Simulation summary

1. rhombohedral ordered In0.2Ga0.8As in No. 160: PBEsol (remark: without LO-TO splitting) maximum zone-center phonon frequency (no LO-TO splitting) 269 cm^-1
2. trigonal In2GaAsSb2 in No. 156: PET-MAD-S 1.6 (machine-learned potential) (remark: without LO-TO splitting) maximum zone-center phonon frequency (no LO-TO splitting) 242 cm^-1
3. rhombohedral HgInAlO4 in No. 160: MACE-MPA-0 (machine-learned potential) (remark: without LO-TO splitting) maximum zone-center phonon frequency (no LO-TO splitting) 616 cm^-1
4. MnSnGe in P4/nmm: SevenNet-0 (machine-learned potential) (remark: not the ground state; without LO-TO splitting) maximum zone-center phonon frequency (no LO-TO splitting) 225 cm^-1